GGA-PBEsol run on HfTaV2Ge2 (space group P4mm, No. 99) finished: K_0 = 187 GPa
SevenNet-l3i5+D3(BJ) (machine-learned potential) run on Mg3CdO2S2 (space group C2, No. 5) finished: E_f = -1.72 eV per atom